First-principles data

Task: estimate the r2SCAN result for Fe5Ti [Cmmm, No. 65].
Answer: states at the Fermi level 0.65 per eV per atom

Q: What does r2SCAN give for Zn2PdCa [Cmcm, No. 63]?
A: The quadrupole coupling size (Pd) is 93.4 MHz, the highest NQR line (Pd) is 28.0 MHz, the field gradient Vzz (Zn) is -1.62 ×10²¹ V/m², the field gradient's asymmetry (Zn) is 0.97, the quadrupole coupling size (Zn) is 4.79 MHz and the highest NQR line (Zn) is 1.27 MHz.

Task: estimate the r2SCAN+rVV10 shifted to the HSE06 gap result for NpYNa2Se4 [P2/m, No. 10].
Answer: calculated onset above band gap 0.02 eV, onset of direct absorption at 10 per μm 2.48 eV, direct absorption at 589 nm 4.2 per μm and efficiency of an ideal solar cell 0.5 μm thick by direct absorption 29.1 %

Q: What does r2SCAN give for Ga2Co4Zr3 [C2/m, No. 12]?
A: The shear modulus is 41.4 GPa, the Young's modulus is 112 GPa, the Poisson ratio is 0.35, the density is 7.69 g/cm³, the hydrostatic bulk modulus is 124 GPa and the universal anisotropy index is 1.3.